When PdSb2 (Pa-3, #205) is calculated with r2SCAN, the E_form is -0.34 eV atom⁻¹.
We ran r2SCAN with the gap of HSE06, with independent particles on Sr5Bi2O2 (P4/mmm) and found that its imaginary part of the film's refractive index at 193 nm is 1.46 and its 193 nm refractive index (RI) of the film is 1.25.
When Cd3Ni2Dy2 (Cmmm, #65) is calculated with r2SCAN, the modulus of rigidity is 24 GPa and the Young's modulus E is 64 GPa.
We ran r2SCAN on Ba3OsN3 (P63/m) and found that its incompressibility is 55 GPa.
We ran Boltzmann equation in r2SCAN+rVV10 on ZrBa2S4 (P42/ncm, #138) (temperature: 300) and found that its average relative linewidth ⟨Γ/ω⟩ at 300 K from the r2SCAN phonon Boltzmann equation is 8.51 %.
We ran Boltzmann equation in r2SCAN+U on Cr5P4O16 (P-1, #2) and found that its κ_C/(κ_P + κ_C) at T = 300 K (r2SCAN+U phonon BTE) is 13.01 % and its average frequency-normalised phonon broadening at 300 K from r2SCAN+U Boltzmann transport calculations is 2.01 %.
When BaSiN2 (Cmce, #64) is calculated with r2SCAN, the max. principal κ_L (300 K, BTE, r2SCAN) is 9.96 W m-1 K-1.
When a (210) slab of Cd2Si2AsP3 (C2, #5) is calculated with r2SCAN, the surface energy σ is 0.78 J m-2.
When Cd3NaO4 (Cmmm, #65) is calculated with r2SCAN, the mass per unit volume is 6.92 g cm⁻³, the formation energy with respect to competing phases is 47 meV/atom, the energy of cohesion is 3.15 eV atom⁻¹ and the Fermi-level density of states is 0.51 per eV per atom.
When NbTiBiO6 (Pna21, #33) is calculated with HSE06, the theoretical bandgap is 3.70 eV.
We ran r2SCAN on a (111) slab of SnCa3Te4 (P4/mmm, #123) and found that its surface energy σ is 0.36 J m-2.
We ran r2SCAN on the (11-20) surface of Ba4Nb2O9 (P-62m) and found that its surface energy σ is 0.73 J m-2.
When a (010) slab of In2BaTe4 (Cccm, #66) is calculated with r2SCAN+rVV10, the surface energy σ is 0.43 J m-2.
When AgMnP2O8 (P21/c, #14) is calculated with r2SCAN+U, the modulus of rigidity is 47 GPa and the Young's modulus E is 119 GPa.
When ScYSe3 (Cmcm, #63) is calculated with a fit to the RPA's screening (on r2SCAN's bands), the inverse screening length μ is 1.27 Å⁻¹.
When Ni4Pr3Si4 (Immm, #71) is calculated with r2SCAN, with independent particles, the imaginary part of the film's refractive index at 193 nm is 2.12, the 193 nm refractive index (RI) of the film is 1.79 and the layer thickness d (OD = 3, λ = 193 nm) is 50 nm.
We ran r2SCAN, from the Fermi surface on Zr3SrN4 (R-3m, #166) and found that its ⟨ω_p⟩ is 4.58 eV.
When a (100) slab of TiN is calculated with r2SCAN+rVV10, the surface energy σ is 1.82 J m-2.
When ZnNa2Si3O8 (P21, #4) is calculated with HSE06, the static dielectric constant is 7.0.
We ran r2SCAN on a (110) slab of FeSb2O6 (P42/mnm, #136) and found that its WF is 5.71 eV.
We ran HSE06 on Hf3SnO8 (P2) (temperature: 300) and found that its phonon thermal conductivity in the direction of highest conductivity at 300 K from HSE06 Boltzmann transport calculations is 13.96 W m-1 K-1, its average lattice thermal conductivity without isotope scattering at 300 K from the Boltzmann transport equation using HSE06 is 12.24 W m-1 K-1, its proportion of heat-carrying phonon scattering due to 4-phonon interactions at 300 K (Peierls-Boltzmann equation, HSE06 hybrid functional) is 3.0 %, its phonon mean free path at 50% cumulative lattice thermal conductivity at 300 K (BTE, HSE06) is 64.4 nm, its a-axis lattice thermal conductivity at 300 K (BTE, HSE06) is 13.72 W m-1 K-1 and its κ_L along b at 300 K (BTE, HSE06) is 9.16 W m-1 K-1.
When Mg2CdZnSe4 (I-42m) (temperature: 300, mass of: Mg, mass: 89.0) is calculated with Boltzmann equation in r2SCAN+rVV10, with Mg's mass set to 89, the Tr(κ_ph)/3 at T = 300 K from the phonon Boltzmann equation at the r2SCAN level, with one atomic species assigned a different mass is 7.46 W m-1 K-1, the maximum directional κ_L at 300 K from the r2SCAN phonon Boltzmann transport equation with one element's mass modified is 7.58 W m-1 K-1, the lowest directional κ_L at 300 K (r2SCAN, phonon BTE, mass of one element altered) is 7.21 W m-1 K-1, the κ_lat anisotropy ratio (max/min) at 300 K from the r2SCAN phonon BTE with mass substitution on a single element is 1.05, the isotopically pure average lattice thermal conductivity at 300 K (r2SCAN, BTE, one element's mass changed) is 7.66 W m-1 K-1 and the mean relative phonon linewidth at 300 K (BTE, r2SCAN, one element's mass changed) is 1.42 %.
We ran r2SCAN on C15b SnCu4Mg and found that its E_form is -0.12 eV atom⁻¹.
We ran MPB, on r2SCAN+rVV10 with the gap of HSE06 on ScInTe3 (Cmc21) and found that its minimum pitch between two waveguides at 1550 nm is 1095 nm.
When MnMg3Te4 (P-4m2, #115) is calculated with PBEsol+U, on the structure from r2SCAN, of the electrons alone, at long wavelengths, the n_max − n_min is 0.008 and the refractive index is 2.417.
When Pt4Ac4La (C2/m, #12) is calculated with r2SCAN, the magnetic moment per atom is 0.00 μB/atom.
When Al6Fe5Mn (C2/m, #12) (j: 1.1, double counting: fixed, bands: r2scan, kelvin: 600) is calculated with r2SCAN+DMFT at 600 K with J = 1.1 eV and a fixed double counting, paramagnetic, with an assumed rate for phonons, the DMFT resistivity in the paramagnetic state at 600 K is 70 μΩ-cm and the DMFT thermopower in the paramagnetic state at 600 K is 6 μV/K.
When Y2O2Te (C2/c, #15) is calculated with HSE06, the theoretical smallest valence-to-conduction band separation at the same k-point is 2.75 eV, the mass per unit volume is 5.80 g cm⁻³ and the formation energy with respect to competing phases is -105 meV/atom.
When thortveitite-type Ca2As2O7 (C2/m) is calculated with HSE06, of the electrons alone, at long wavelengths, the n_max − n_min is 0.035 and the refractive index is 1.658.
When Ba2Ge (Pnma, #62) is calculated with r2SCAN, the modulus of rigidity is 12 GPa and the Young's modulus E is 32 GPa.
We ran r2SCAN+U on BaMo2(PO4)3 (Cc) and found that its lowest optic-mode frequency ω_opt,min is 5 cm^-1.
We ran r2SCAN+U, with HSE06's ε∞ on Ba2CoSi2O7 (P-421m) and found that its maximum thickness-extensional electromechanical coupling k_t² is 0.0 %, its maximum piezoelectric voltage constant g_33 is 3.9 mV m/N, its max. harvester FoM e31,f²/ε is 0.1 GPa and its maximum thickness-shear electromechanical coupling coefficient k² is 0.1 %.